DFT results

orthorhombic ordered Ta₀.₅Nb₀.₅Pd (Pmmm, #47) by r²SCAN -> bare intraband plasma frequency ħω_p 6.43 eV, smallest principal value of unscreened ħω_p 6.33 eV, lowest plasmon excitation energy 13.82 eV, plasmonic quality factor −ε1/ε2 at 633 nm 0.68, solar energy absorption of an opaque layer 33 %, visible light transmittance of a 10 nm film 23 %
orthorhombic NiGeAs (Pmn2₁, #31) by r²SCAN -> electric field gradient Vzz at Ni -1.75 ×10²¹ V/m², electric field gradient asymmetry η at the nickel nucleus 0.04, absolute value of the nuclear quadrupole coupling constant of nickel 6.85 MHz, highest ν_NQR(Ni) 3.42 MHz, electric field gradient Vzz at Ge -9.53 ×10²¹ V/m², electric field gradient asymmetry η at the germanium nucleus 0.64
orthorhombic Au₃P (gold(I) phosphide) (Pmmn, #59) by r²SCAN -> electric field gradient Vzz at P 3.76 ×10²¹ V/m², electric field gradient asymmetry η at the phosphorus nucleus 0.85
rhombohedral Cs₃K₂AgBi₂ (R3̄m, #166) by r2SCAN shifted to the HSE06 gap + SOC -> refractive index extrapolated to infinite wavelength 2.81, ion-clamped dielectric constant 7.90, RI at 589 nm 3.38, birefringence in the long-wavelength limit 0.440, double refraction for 589 nm light 0.674, photon energy at which the direct absorption coefficient reaches 1 μm⁻¹ 1.18 eV